First-principles data

compound; system; theory; remark; minimum incident He ion energy to reach the recoil threshold [eV]; minimum incident Ne ion energy to reach the recoil threshold [eV]; minimum incident Ar ion energy to reach the recoil threshold [eV]; minimum incident Kr ion energy to reach the recoil threshold [eV]; minimum incident Xe ion energy to reach the recoil threshold [eV]; minimum incident electron energy to transfer the threshold recoil energy [keV]
initially bare Al(111), then modified (added F: 10.9 per nm²); recoil ejection of F from the surface, kick along the outward normal to the F atom, which has 1 F-Al bond to the surface and is outermost, 0.83 nm² cell at 0 K; r2SCAN molecular dynamics; "this method missed its lab check on differences between elements' cohesive energies; from the kinematics of one elastic head-on hit from behind, so not a sputtering threshold"; 14.9; 8.56; 9.79; 14.2; 19.4; 69.3